compound  symmetry  system  measured  method  remark  result
BaAl  R3̄m  -  -  HSE  doubtful  theoretical largest spacing between adjacent energy levels near the Fermi level 0.347 eV; theoretical HOMO-LUMO gap 0.347 eV
LaTaN₂O  Fmm2  silicon replacing nitrogen (Si_N) (6-fold site), 1 in 16  undoped LaTaN2O (phase not stated): optical gap 2.0 eV (powder, diffuse reflectance onset)  HSE  -  theoretical largest spacing between adjacent energy levels near the Fermi level 0.549 eV; theoretical HOMO-LUMO gap 0.000 eV
MoO3-II  P21/m  -  MoO3 (Pnma): optical gap 3.05 eV  HSE  -  theoretical largest spacing between adjacent energy levels near the Fermi level 3.284 eV; theoretical HOMO-LUMO gap 3.284 eV
Sr4AuN2I  R-3m  neutral Sr vacancy (site 2 of 2), 32-atom cell  -  LDA  -  theoretical largest spacing between adjacent energy levels near the Fermi level 0.735 eV; theoretical HOMO-LUMO gap 0.000 eV
cubic perovskite CsVF₃  -  neutral interstitial hydrogen atom (Hᵢ), 30-atom cell  -  HSE  -  theoretical largest spacing between adjacent energy levels near the Fermi level 3.128 eV; theoretical HOMO-LUMO gap 3.128 eV; total spin moment per cell 1 μB; maximum atom-resolved spin moment 2.478 μB
alpha-rhombohedral B  -  -  B (phase not stated): band gap 1.5 eV (0 K)  DD-r²SCANH  -  theoretical largest spacing between adjacent energy levels near the Fermi level 2.163 eV; theoretical HOMO-LUMO gap 2.163 eV
ordered W₀.₅Mo₀.₅S₀.₅Se₁.₅  -  indium replacing tungsten (In_W) in a sheet, 1 in 6  -  HSE06+SOC  doubtful  theoretical largest spacing between adjacent energy levels near the Fermi level 0.871 eV; theoretical HOMO-LUMO gap 0.871 eV; total spin moment per cell 0.992 μB
SrCaMnSe₃  Cmcm  chlorine replacing selenium (Cl_Se) (6-fold site), 1 in 18  -  HISS  not the ground state; doubtful: the step to a band edge, which was taken from another method's bands, may not hold here  theoretical largest spacing between adjacent energy levels near the Fermi level 2.575 eV